compound  space group  method  remark  mixing energy relative to Ni<sub>3</sub>AuC and Ni<sub>3</sub>AgC in the Pm-3m structure [meV per atom]
Ag<sub>2</sub>AuC<sub>3</sub>Ni<sub>9</sub>  P-3m1, #164  DFT (r2SCAN)  doubtful  -0.765